Simulation summary

AgTeF6 (Fm-3m), +0.8% biaxial strain in the (111) plane by HSE06 → calculated electronic band gap 0.00 eV
Mg2Sn4Se5Te (P3m1) by MACE-MPA-0 (machine-learned potential) → K0 46 GPa
InGa3N4 (Amm2), -1% biaxial strain in the (001) plane by GFN1-xTB (tight binding) → total energy per atom referenced to zero strain 1.082 meV/atom, ⟨σ∥⟩ (tension positive) -1.301 GPa
Ge2Nb4GaSiSb4 (I-42m) by PET-OMat-S (machine-learned potential) → E_f -0.34 eV/atom